Calculated properties

We ran r2SCAN+rVV10 on C18H28Cl2F10P2Pd [P-1] and found that its distance between the nearest carbon and hydrogen atoms is 1.09 Å, its first-neighbor distance r(C–C) is 1.33 Å, its distance between the nearest carbon and fluorine atoms is 1.33 Å, its distance between the nearest carbon and phosphorus atoms is 1.83 Å, its distance between the nearest palladium and chlorine atoms is 2.32 Å and its distance between the nearest palladium and phosphorus atoms is 2.32 Å.
When Ta8Fe [I4/mmm] is calculated with r²SCAN, the ΔEf is 0.0 eV/atom.
When RuBi4Cl2 [I4/m] is calculated with r2SCAN+rVV10, the Vzz(Ru) is -4.05 ×10²¹ V/m², the electric field gradient asymmetry η at the ruthenium nucleus is 0.00, the unsigned quadrupole coupling constant (QCC) of Ru is 45.1 MHz, the maximum ruthenium nuclear quadrupole resonance (NQR) frequency is 13.5 MHz, the Vzz(Cl) is 7.84 ×10²¹ V/m² and the electric field gradient asymmetry η at the chlorine nucleus is 0.96.
We ran r2SCAN+U+rVV10 on Rb2WOCl5 [I4mm] and found that its avg. spin mag. moment per W (own + induced) is 1 Bohr magnetons.
We ran r2SCAN+U on nickel hexafluorosilicate [R-3] and found that its mean Bader atomic volume of nickel is 8.7 Å³, its mean Bader atomic volume of silicon is 2.3 Å³ and its mean Bader atomic volume of fluorine is 12.5 Å³.
When RbTlPuF6 [P-31c] is calculated with r2SCAN+U, the energy above hull (E_hull) is 81 meV per atom and the crystallographic density Dx is 5.74 g/cm³.
We ran r²SCAN on Ti6ZnBi [Pm-3] and found that its N(EF) including spin-orbit coupling is 1.31 per eV per atom.
We ran r²SCAN on Zr3Rh4Ge4 [Immm] and found that its 4p orbital population per Ge atom (occupied states) is 2.9 and its barycentre of the filled part of the Ge 4p band referenced to the Fermi energy is -3.73 eV.
We ran HSE06 on KPd(SO4)2 [C2/m] and found that its calculated minimum vertical gap between the valence and conduction bands is 2.17 eV.
We ran r²SCAN on Sr2MgTcO6 [Fm-3m] and found that its ΔEf is -2.6 eV/atom.
We ran r²SCAN on La3PdO [Pnma] and found that its Vzz(O) is 0.86 ×10²¹ V/m², its electric field gradient asymmetry η at the oxygen nucleus is 0.43, its unsigned quadrupole coupling constant (QCC) of O is 0.533 MHz and its maximum oxygen nuclear quadrupole resonance (NQR) frequency is 0.155 MHz.
When Mn3Ge [Pmmn] is calculated with r²SCAN, the ħω_p is 3.17 eV, the RMS Fermi velocity is 3.15 ×10⁵ m/s, the resistivity–mean free path product (ρλ) is 16.5 ×10⁻¹⁶ Ω m², the minimum plasma frequency is 2.63 eV, the Drude plasma energy (maximum over directions) is 3.53 eV and the product of resistivity and electron mean free path along the most favourable axis is 13.3 ×10⁻¹⁶ Ω m².
When Na2Li3CoO4 [Pnnm] is calculated with r2SCAN+U shifted to the HSE06 gap, the static refractive index n(0) is 1.75, the high-frequency dielectric constant is 3.07, the refractive index at a wavelength of 589 nm is 1.80, the optical anisotropy Δn in the long-wavelength limit is 0.049, the double refraction for 589 nm light is 0.059 and the V-number is 19.
When Ca3Ga3Si2 [Cmcm] is calculated with r²SCAN, the ΔEf is -0.5 eV/atom.
We ran r2SCAN+rVV10 on Cs2RbBiCl6 [P21/c] and found that its 6p orbital population per Bi atom (occupied states) is 1.8, its 3p orbital population per Cl atom (occupied states) is 5.6 and its normalized first moment of the occupied Cl 3p projected density of states about the VBM is -1.36 eV.
When Ba2HfO2S2 [I4/mmm] is calculated with r²SCAN, the C11 is 182 GPa, the C12 is 89.8 GPa, the C13 is 27.1 GPa, the C33 is 114 GPa, the C44 is 30.4 GPa and the C66 is 99.1 GPa.
When Tl2CdZnF6 [P4/mmm] is calculated with r2SCAN shifted to the HSE06 gap, the static refractive index n(0) is 1.78, the high-frequency dielectric constant is 3.18, the refractive index at a wavelength of 589 nm is 1.82, the optical anisotropy Δn in the long-wavelength limit is 0.003, the double refraction for 589 nm light is 0.004 and the V-number is 34.
When NiRuPt2 [Pmmm] is calculated with r²SCAN, the atomic volume is 14 A^3/atom.
When Pd4Au3Pb [I4/mmm] is calculated with r²SCAN, the density of electronic states at εF is 0.39 per eV per atom.
When Rb4Sr2TiAs4 [Cc] is calculated with r2SCAN+rVV10, the atomic volume is 34 A^3/atom.
When Sr2RhCuAl4 [Amm2] is calculated with r²SCAN, the distance between the nearest copper and aluminum atoms is 2.50 Å, the distance between the nearest rhodium and aluminum atoms is 2.53 Å, the distance between the nearest strontium and rhodium atoms is 3.05 Å and the distance between the nearest strontium and copper atoms is 3.11 Å.
When VMoSi [P-62m] is calculated with r²SCAN, the ħω_p is 2.20 eV, the RMS Fermi velocity is 3.04 ×10⁵ m/s, the resistivity–mean free path product (ρλ) is 32.3 ×10⁻¹⁶ Ω m², the minimum plasma frequency is 1.96 eV, the Drude plasma energy (maximum over directions) is 2.60 eV and the product of resistivity and electron mean free path along the most favourable axis is 22.7 ×10⁻¹⁶ Ω m².
When sodium tripolyphosphate [C2/c] is calculated with HSE06, the calculated Eg is 6.6 eV.
When YIrPO [P4/nmm] is calculated with r²SCAN, the mean Bader atomic volume of yttrium is 13.2 Å³, the mean Bader atomic volume of iridium is 18.6 Å³, the mean Bader atomic volume of phosphorus is 17.7 Å³ and the mean Bader atomic volume of oxygen is 12.8 Å³.
We ran r2SCAN+rVV10 on Ba4PtSeBr2 [P2/m] and found that its atomic volume is 36 A^3/atom.
When FeSnOS [P4/nmm] is calculated with r²SCAN, the unsigned quadrupole coupling constant (QCC) of O is 2.29 MHz and the maximum oxygen nuclear quadrupole resonance (NQR) frequency is 0.687 MHz.
When zeta-MnZn13 is calculated with r²SCAN, the density of electronic states at εF is 0.23 per eV per atom.
We ran r²SCAN on SrPd5Sb2 [Immm] and found that its optical dielectric constant (real part, 633 nm) is -3.7 and its imaginary part of the dielectric constant at a wavelength of 633 nm is 14.
We ran r²SCAN on TbMoO4Br [P-1] and found that its mean Bader atomic volume of terbium is 14.3 Å³, its mean Bader atomic volume of molybdenum is 10.7 Å³, its mean Bader atomic volume of oxygen is 15.8 Å³ and its mean Bader atomic volume of bromine is 35.4 Å³.
When MgPtZn11 [C2/m] is calculated with r²SCAN, the 5d orbital population per Pt atom (occupied states) is 9.4, the barycentre of the filled part of the Pt 5d band referenced to the Fermi energy is -4.03 eV, the 3d orbital population per Zn atom (occupied states) is 10 and the barycentre of the filled part of the Zn 3d band referenced to the Fermi energy is -7.94 eV.
When Ba8ZrTi7O24 [I4mm] is calculated with HSE06, the calculated Eg is 3.3 eV.
When MgSn4 [P21/c] is calculated with r²SCAN, the calculated Eg is 0.0 eV.